DFT results

ordered Sr$_{0.5}$Ca$_{0.5}$SnTe$_{2}$ (space group P2/m), neutral vacancy on the Te sublattice (next to 2 Ca, 3 Sn and 1 Sr), 32-atom host supercell, chemical potentials taken from the elemental phases
functional: r2SCAN
ΔE$_{f}$: 3.03 eV

lithium manganese(III) oxide (space group Fddd), neutral vacancy on the O sublattice, 32-atom host supercell, chemical potentials taken from the elemental phases
functional: r2SCAN+rVV10
ΔE$_{f}$: 4.45 eV

ordered Hf$_{0.25}$Zr$_{0.75}$ (space group Pmm2), neutral vacancy on the Zr sublattice (site 3 of 3), 32-site supercell, μ_Hf at the Hf-rich limit
functional: HSE06
remark: doubtful: it includes the strain energy of another functional's geometry
ΔE$_{f}$: 2.70 eV

Bi8 La4 Zn3 (space group Fmm2), neutral La on the Zn site (site 1 of 2), 30-atom host supercell, chemical potentials taken from the elemental phases
functional: rev-vdW-DF2
remark: doubtful: it includes the strain energy of another functional's geometry
ΔE$_{f}$: 1.18 eV

Al1 V3 Zr2 (space group R-3m), neutral vacancy on the vanadium sublattice, 24-atom host supercell, chemical potentials taken from the elemental phases
functional: mBEEF
remark: doubtful: it includes the strain energy of another functional's geometry
ΔE$_{f}$: 1.76 eV

Ag1 Ba2 O6 Sb1 (space group I4/m), neutral vacancy on the O sublattice (5-fold site), 50-atom host supercell, chemical potentials taken from the elemental phases
functional: r2SCAN+D3(BJ)
ΔE$_{f}$: 1.51 eV

N1 Sn3 Zr5 (space group P6$_{3}$/mcm), neutral vacancy on the Zr sublattice (17-fold site), 36-atom host supercell, chemical potentials taken from the elemental phases
functional: r2SCAN
ΔE$_{f}$: 3.24 eV

Br6 Cd1 Cs1 Y1 (space group P312), neutral Li at an interstitial site, 27-atom host supercell, chemical potentials taken from the elemental phases
functional: TPSS
remark: doubtful: it includes the strain energy of another functional's geometry
ΔE$_{f}$: -0.27 eV

ordered Ge$_{0.875}$Si$_{0.125}$ (space group Pm), neutral vacancy on the Ge sublattice (site 2 of 7), 32-site supercell, μ_Si at the Si-rich limit
functional: AM05
remark: doubtful: it includes the strain energy of another functional's geometry
ΔE$_{f}$: 2.45 eV

ordered In$_{0.2}$Al$_{0.8}$N (space group Imm2), neutral vacancy on the N sublattice (next to 3 Al and 1 In), 50-atom host supercell, chemical potentials taken from the elemental phases
functional: HSE06
ΔE$_{f}$: 4.64 eV

ScAl2N3 (space group P3m1), neutral Sc-on-Al antisite (site 3 of 4), 48-atom cell, from the pure elements
functional: optB86b-vdW
remark: doubtful: it includes the strain energy of another functional's geometry
ΔE$_{f}$: -0.22 eV

ordered Mg$_{0.1}$Cd$_{0.1}$Zn$_{0.8}$Te (space group P1), neutral vacancy on the Te sublattice (site 7 of 10), 40-atom host supercell, chemical potentials taken from the elemental phases
functional: HSE06
remark: doubtful: it includes the strain energy of another functional's geometry
ΔE$_{f}$: 3.33 eV

Sc6AsP2Sb3 (space group C2/m), neutral Sb vacancy (site 1 of 2), 36-atom cell, from the pure elements
functional: LDA
remark: doubtful: it includes the strain energy of another functional's geometry
ΔE$_{f}$: 2.84 eV

Ge5 Si2 (space group Imm2), neutral vacancy on the Ge sublattice (site 6 of 6), 28-site supercell, μ_Ge at the Ge-rich limit
functional: optB88-vdW
remark: doubtful: it includes the strain energy of another functional's geometry
ΔE$_{f}$: 1.91 eV

Cu9 Ge1 Zn2 (space group P4/mmm), neutral B at an interstitial site, 48-atom host supercell, chemical potentials taken from the elemental phases
functional: r2SCAN
ΔE$_{f}$: 2.27 eV

Cu2 Zn1 Zr1 (space group Fm-3m), neutral vacancy on the Cu sublattice, 32-atom host supercell, chemical potentials taken from the elemental phases
functional: PET-OMat-S (machine-learned potential)
ΔE$_{f}$: 0.80 eV